| Compound | Symmetry | Case | Functional | Remark | Result |
|---|---|---|---|---|---|
| Nd impurity replacing Hf at the 180° DW on (010) in the polar o-phase (Pca2_1) of Hf0.5Zr0.5O2 | - | with tetragonal displacements inverted across the wall and no slip of the polar layers, giving local Pbca order, alternating cation planes normal to c, charge state -1, defect occupying (0, 0, 0) in reduced coordinates of the nonpolar parent, 53 Å² of wall per defect | r2SCAN+rVV10 | not checked against measurements; uncorrected for its images' field, which can attract the wall | Eb to the domain wall (positive if attractive) 0.065 eV; magnitude of ΔE between the domains on either side of the wall 0.000 eV |
| breaking of the Al-N bond in [Al(OH)3-NH2]⁻ (a model cluster for AlN under alkaline conditions) by HCl in aqueous solution | - | explicit solvation by 3 extra waters, 1 molar etchant in preassociated form, bond from metal to entering group formed first | r2SCAN-D4/SMD//B3LYP-D4 | this method missed its lab check; includes the metal's uptake of water; the metal may hold too few waters | complexation free energy at 25 °C (reactant complex minus separated reactants) -108.8 kJ/mol; activation free energy from the separated reactants to the first transition state (Al–Cl bond formation) at 25 °C -98.5 kJ/mol; Gibbs energy with respect to the infinitely separated reactants of the intermediate with the bond intact and a new group other than water coordinated to the metal at 25 °C -105.4 kJ/mol; ΔG(isolated reactants → transition state 2) for cleavage of the Al–N bond at 25 °C -66.6 kJ/mol; G(product complex) − G(separated reactants) at 25 °C -88.6 kJ/mol |
| SiH2 on clean Mo(110) | - | associative (non-dissociative) adsorption at 0.89 nm⁻² | RPBE | at best metastable, as a reacted form is lower in r2SCAN+rVV10 | shortest interfacial Si-Mo bond, adsorbate Si to substrate Mo 2.49 Å |
| a free-standing (-111) film of 5 cation layers cut from monoclinic (P21/c) HfO2 | - | 2×1 cell, bare | r2SCAN+rVV10 | not checked against measurements; the k-mesh can miss a band edge | depth of the bulk conduction band minimum below the mean vacuum level of the two faces 2.73 eV |
| Zn/V co-substituted wurtzite AlN with cation-site fractions of 25% Zn and 12.5% V | - | cell and ions relaxed to zero stress, single Al30Zn12V6N48 SQS cell | r2SCAN+rVV10 | not checked against measurements | lattice constant a 3.148 Å; c-axis lattice parameter 5.047 Å |
| reactant-side complex on the gas-phase abstraction pathway from ScBr3 + H to ScBr2 + HBr | - | doublet spin state | ωB97M-V//ωB97X-D3(BJ) | not checked against measurements | enthalpy relative to the separated reactants at 298 K -28.6 kJ/mol |
| α-Al2O3 | R-3c | interstitial Fe, charge +2, no free-carrier scattering, 1e20 defects/cm³, averaged over directions | HSE06 (partly with r2SCAN force constants) + T-matrix and Boltzmann transport | the same calculation in r2SCAN missed its lab check on dopants that give free carriers; the defect's scattering is probably a little low | lattice thermal conductivity at 300 K with a boundary scattering length of 20 nm 10.4 W/mK; lattice thermal conductivity at 300 K with a boundary scattering length of 100 nm 16.7 W/mK; lattice thermal conductivity at 300 K with a boundary scattering length of 1000 nm 24.7 W/mK |
| rutile-type TiO2 with 2 Ge substituted for Ti per 8 formula units | - | single SQS, zero stress, space group Imm2, ideal rutile axes with a ≤ b | DFT (LDA) | not checked against measurements; functionals disagree on whether it's polar; undoped rutile TiO2 comes out much too soft; includes local shifts around the defects | mean Ti polar displacement ⟨ua⟩ 0.000 Å; average Ti polar off-centering along b 0.000 Å; avg. Ti polar shift ∥ c 0.002 Å; ionic dipole moment per unit volume from formal charges 0.1 μC/cm² |
| dissociation of gaseous La(SiH3)Cl2⁻ into LaCl2 and SiH3⁻ | - | - | ωB97M-V//ωB97X-D3(BJ) | not checked against measurements | ΔE_diss(0 K) 2.51 eV |
| fluorinated beta-Ga2O3(010), 11.6 F/nm² | - | reaction Ga(acac)* + 2 F* → Ga vacancy + GaF2(acac)(g) at a top Ga atom (originally bonded to 3 F and 2 O), 1.37 nm² surface cell | r2SCAN+rVV10 | not checked against measurements; the surface is metastable, as it has a lower form | desorption energy (E_des) of the etch product 4.94 eV |
| ordered Hf0.5Zr0.5O2 | Cmmm | interstitial F (F_i) | r2SCAN with HSE06 band edges | a lower state may be missing | minimum stable charge q_min -1 e |
| low quartz (silicon(IV) oxide) | - | Ge–H complex (Ge_Si–H_i), charge 0, spin 1/2, about C1 symmetry, nucleus: Si with 4 O at 1.60 to 1.61 Å, 3.21 Å from the atom with the most spin | PBEsol on HSE06 geometries | this charge is never the stable one | integrated spin magnetization in the atom's Voronoi volume 0.008 electrons |
| dissociation of adsorbed CHCHCHC into adsorbed CCHCHC and H on Rh(111) | - | - | optB88-vdW//rev-vdW-DF2 | not checked against measurements | reaction energy at infinite separation of the adsorbed species -0.21 eV |
| zinc-blende Ge0.5Si0.5 | F-43m | Si-site Sb (Sb_Si) | DD-RSH-CAM + a hydrogenic model with r2SCAN's band mass | this method missed its lab check | charge-state transition level (+/0) referenced to the VBM 0.99 eV; charge-state transition level (+/0) under the CBM 0.02 eV |
| isolated Zn⁰–Sb⁰ atom pair | - | lowest-lying state found, measured from the free-atom dissociation limit | scalar-relativistic PBE0 | not checked against measurements | pair potential V(r) at r = 2.2 Å 0.500 eV; pair potential V(r) at r = 2.4 Å 0.026 eV; pair potential V(r) at r = 2.6 Å -0.240 eV |
| cobalt monosilicide | P2_13 | substrate-free layer, 0.51 nm thick, parallel to the (111) plane, 8 atomic layers thick, inequivalent surfaces, Co termination on top, cleaved 0.71 Å above the next Si plane, current in the [10-1] direction at 300 K | DFT-r2SCAN | not checked against measurements; a lower magnetic state may have been missed; magnetic here, unlike the bulk, perhaps spuriously; functionals differ widely on its moments | ballistic Landauer conductance per width 1.48 G₀/nm; specific ballistic conductance Gb/A 0.226 ×10¹⁵ S/m²; ratio of ballistic conductance per cross-sectional area to that of the bulk 3.43; CRTA conductivity divided by the bulk value at identical τ 6.14; relative contribution of the majority spin channel to the total ballistic conductance 100 % |
| C2H2N3⁻ binding to [Au(H2O)4]³⁺ in water (giving [Au(C2H3N3)(OH)(H2O)2]²⁺ + H2O) | - | ligand, in any protonation state: 1,2,4-triazole | PBE0-D3(BJ)/SMD//B3LYP-D4 with no outer waters | the same calculation in ωB97M-V/SMD missed its lab check; the method's mean absolute error on like measurements is 8.8 log units | log10 of the stability constant at 25 °C 48.7 |
| isolated K⁰–Nb⁰ atom pair | - | spin treatment: unrestricted, state: lowest found | scalar-relativistic r2SCAN | - | net number of unpaired electrons at 0.7 Å 0.00; net number of unpaired electrons at 0.8 Å 2; net number of unpaired electrons at 0.9 Å 2; net number of unpaired electrons at 1 Å 2; net number of unpaired electrons at 1.1 Å 4; net number of unpaired electrons at 1.2 Å 4 |
| otherwise H-terminated Si(110) | - | band of the Si-H stretch of SiH bonded to three Si (one mode per cell) at the reacting site after the step Si2H6(g) → Si2H5* + H* (at two bonded surface atoms (bare Si and bare Si)), cell area 1.3 nm² | DFT-PBEsol | not checked against measurements; the product may have lower forms | per-cell infrared absorption intensity for light polarized normal to the surface 3.6 km/mol |
| gallium mononitride | P6_3mc | iron on a gallium site at an I2-type (0001) stacking fault, charge state 0 | HSE06 on r2SCAN geometries | not checked against measurements | ΔE_seg (site adjacent to the fault plane, nearest position, negative = segregation favored) 0.001 eV; segregation energy at the lowest-energy site near the fault (negative = bound) 0.000 eV |
| ordered In0.125Al0.875N | Cm | In-site Y (Y_In), atomically ordered alloy, each species in equilibrium with its pure elemental phase | DFT-HSE06 | a hybrid suits this metal reservoir poorly; not checked against measurements | defect formation energy at mid-gap -2.15 eV; preferred defect charge q with the electron chemical potential at mid-gap 0.00 e; formation energy at the VBM for charge state +1 -2.43 eV; formation energy at the VBM for charge state 0 -2.15 eV |
| LuNiPb | P-62m | structure optimized with r2SCAN | r2SCAN + Boltzmann transport with a constant mean free path | this method missed its lab check; so anisotropic that a polycrystal's value can lie far from the mean | 295 K ordinary Hall coeff. (low field, B along a, − for electrons, + for holes) 1.77 ×10⁻¹⁰ m³/C; ordinary Hall coefficient R0 in the low-field limit (T = 295 K, H ∥ c, negative for electrons) 33.0 ×10⁻¹⁰ m³/C; ordinary ⟨RH⟩ (295 K, B → 0, orientation average) 12.2 ×10⁻¹⁰ m³/C |
| the reaction Ta(CH3)2(NH)Cl2* + H* → Ta(CH3)(NH)Cl2* + CH4* on N-terminated ε-TaN(10-11) | - | - | harmonic transition-state theory on r2SCAN+rVV10//rev-vdW-DF2 | the same calculation in rev-vdW-DF2 missed its lab check on barriers; a lower path, on which other bonds change too, may exist; a reactant or product has no intact minimum | log10 of the site-normalized backward rate constant in s⁻¹ at unit coverages, 300 °C -9.4 |
| ZrO2(-111) (monoclinic, clean surface) | - | O atom (in C5HF6O2; bonded to C, and to Zr of the surface; one of 2 alike) of reacted hexafluoroacetylacetone (enol) (split into C5HF6O2 (on Zr) and H (on O)), θ = 0.75 nm⁻² | r2SCAN+rVV10 | other products may be lower | O–C bond length 1.26 Å; O(adsorbate)-Zr(surface) bond distance 2.28 Å; perpendicular height above the outermost heavy atom of the adsorbate-free substrate 0.6 Å |
| amorphous mixed oxide of indium, gallium and zinc in the atomic proportions 2:1:1 | - | O atom (bonded to 3 In and 1 Zn; 2.47 Å from the defect) at an O vacancy holding one H (charge +1; as H on metal; the missing O was bonded to 3 In and 1 Zn; nearest metals In at 1.9 Å, In at 2.5 Å, Zn at 2.6 Å, In at 2.7 Å and In at 3.3 Å) | DFT-r2SCAN | such values missed their lab check; a learned potential made the glass; includes a lasting rearrangement of the glass | ¹⁷O NMR quadrupolar coupling parameter C_Q -3.62 MHz; quadrupole asymmetry parameter η 0.22 |
| monoclinic (P21/c) HfO2 with Ce on 6.25% of the cation sites | - | clamped to the polar phase's (111) plane at 0% biaxial strain, in its own lowest orientation, one quasi-random Hf30Ce2O64 cell | HSE06 on r2SCAN+rVV10 geometries | not checked against measurements; the monoclinic phase is strongly distorted | E_HOMO − E_HOMO(polar Pca2_1 film), anion-aligned -0.20 eV; conduction-band-minimum shift from the polar Pca21 film's value, anion-aligned -0.05 eV |
| cobalt monoaluminide | Pm-3m | isolated [100] wire in vacuum, 1.74 nm in diameter,, 60-atom Al30Co30 repeat unit | DFT-PBEsol | - | N(EF) 0.599 states/(eV atom) |
| Si dangling bond (backed by two N and one O) with added SH near the interface of Si4O5N2 on Si(001) | - | d_int = 1.9 Å (in a-Si4O5N2, from interface #1) | DFT-HSE06 | one site in one model | net magnetic moment (spin only) in charge state 0 0.00 Bohr magnetons |
| MoN | Pnma | H migration by the interstitial mechanism | PBEsol on rescaled r2SCAN geometries | not checked against measurements | [010] migration barrier ΔE_mig without zero-point vibrational energy (ZPVE) 1.01 eV; Em along [010] (incl. r2SCAN ZPE) 1.05 eV |
| the gas-phase reaction Hf(CH3O)(MeCp)2(CH3) + cyclo[NHSiH2NHSiH2] → Hf(NHSiH2NHSiH2CH3)(CH3O)(MeCp)2 | - | second reactant: a molecular model of a silazane ring of two Si; surface modeled: silicon nitride | PBE0-D3(BJ)//ωB97X-D3(BJ) | not checked against measurements; a structure keeps a stray imaginary mode | ΔH‡(298 K) relative to separated reactants on the singlet surface 58.1 kJ/mol |
| Si(001)-(2×1):H at an in-plane strain of −3.0% | - | reaction C (second layer) + Si (top layer) → C (top layer) + Si (second layer) (direct exchange between the top two layers; the two bonded atoms swap places directly, with no adatom or vacancy to help), 2.22 nm² surface cell | transition-state theory on RPBE//r2SCAN+rVV10 | not checked against measurements | log₁₀ of the first-order rate constant for barrier crossing at 400 °C, in s⁻¹ -9.2; log₁₀ of the first-order rate constant for barrier crossing at 600 °C, in s⁻¹ -3.9; log₁₀ of the first-order rate constant for barrier crossing at 800 °C, in s⁻¹ -0.6; log₁₀ of the first-order rate constant for barrier crossing at 1000 °C, in s⁻¹ 1.7 |
| surface reaction ScI3(ads) + Al(ads) → ScI2(ads) + AlI(ads) on Al/Sc-terminated Al3Sc(111) | - | - | harmonic transition-state theory on optB88-vdW//rev-vdW-DF2 | the same calculation in rev-vdW-DF2 missed its lab check on barriers | log₁₀(k1/s⁻¹), forward step, per site with θ = 1 for each adsorbed reactant, T = 200 °C 2.2; log₁₀(k1/s⁻¹), forward step, per site with θ = 1 for each adsorbed reactant, T = 300 °C 4.0; log₁₀(k1/s⁻¹), forward step, per site with θ = 1 for each adsorbed reactant, T = 400 °C 5.2; log10 of the site-normalized backward rate constant in s⁻¹ at unit coverages, 300 °C 12.1 |